Computed values

- Nb-Fe-Co-Al compound Nb3Fe5Co3Al in P3m1, no. 156: r2SCAN DOS(EF) 0.95 per eV per atom
- Mg-Au-Ga compound Mg2Au3Ga in P-3m1, no. 164: r2SCAN calculated Eg^SOC 0.00 eV
- LaYAs in I4/mmm: r2SCAN+rVV10 V/N 26 A^3/atom
- PSc8Se3Te4 in R-3m, no. 166: r2SCAN second-order elastic constant C11 130 GPa, second-order elastic constant C12 46.1 GPa, second-order elastic constant C13 52.4 GPa, second-order elastic constant C33 129 GPa, second-order elastic constant C44 57.6 GPa, second-order elastic constant C14 -18.9 GPa